When CoMnZrSi2 (space group #119) is calculated with DFT-r2SCAN, the absorptive part of the interband relative permittivity at 3 eV is 13 and the absorptive part of the interband relative permittivity at 5 eV is 9.5. When Ni8RuS8 (space group Fm-3m) is calculated with DFT-r2SCAN, the Bader volume averaged over Ni sites is 10.9 Å3, the Bader volume averaged over Ru sites is 14.5 Å3 and the Bader volume averaged over S sites is 18.0 Å3. We ran DFT-r2SCAN on Sc3Zn2In4 (space group C2/m) and found that its EFG tensor eigenvalue Vzz for Zn is 3.56 ×10²¹ V/m², its (Vxx − Vyy)/Vzz at the Zn site is 0.01, its abs(CQ) for Zn is 10.5 MHz and its highest Zn NQR frequency is 3.15 MHz. We ran DFT-r2SCAN on Zn4CuMg (space group #51) and found that its ρλ along the worst axis is 11.9 ×10⁻¹⁶ Ω m². We ran DFT-r2SCAN on Zr4InBiN2 (space group P-6m2) and found that its DOS at the Fermi level (SOC included) is 0.62 per eV per atom. We ran r2SCAN+rVV10 on BiIn2Ba (space group #63) and found that its Bader volume averaged over Ba sites is 31.1 Å3, its Bader volume averaged over In sites is 30.7 Å3 and its Bader volume averaged over Bi sites is 43.0 Å3. When SnZrMg14 (space group #38) is calculated with DFT-r2SCAN, the CIELAB lightness is 90, the CIELAB a* (+ red, − green) is 1, the b* is 0.00 and the CIELAB chroma is 1. When CoCaSrF6 (space group #163) is calculated with r2SCAN+U, the formation energy relative to the convex hull is 75 meV/atom and the mass density is 3.57 g/cm³.